Simulation summary

When the WLiRbO4(1 0 0) surface (I-4, no. 82) (5.8-Å-thick slab) is calculated with GGA-PBEsol, the surface energy is 0.24 J/m².
We ran r²SCAN on the (010) surface of SrW2O6 (C2/m) (8.8 Å film) and found that its surface energy is 1.00 J/m².
When the LuTeH(11-20) surface (P-6m2, no. 187) (9.6-Å-thick slab) is calculated with HISS (remark: doubtful: it includes the strain energy of another functional's geometry), the surface energy is 0.78 J/m².
When the (010) surface of TaNbMoP3 (Cm) (6.5 Å film) is calculated with PET-OMat-S (machine-learned potential), the surface energy is 2.24 J/m².
We ran GGA-PBEsol on the Fe4MnHf5(1 1 0) surface (P4/mmm, no. 123) (4.4-Å-thick slab) and found that its surface energy is 2.27 J/m².
We ran GGA-PBEsol on the (11-20) surface of TaSi2C3 (P3m1) (7.0 Å film) and found that its surface energy is 1.41 J/m².
When the (100) surface of ScZr2In3 (Cmmm) (4.4 Å film) is calculated with MS0 (remark: doubtful: it includes the strain energy of another functional's geometry), the surface energy is 1.30 J/m².
We ran LDA on the GaAgSTe(0 1 0) surface (Cc, no. 9) (12.7-Å-thick slab) (remark: doubtful: it includes the strain energy of another functional's geometry) and found that its surface energy is 0.43 J/m².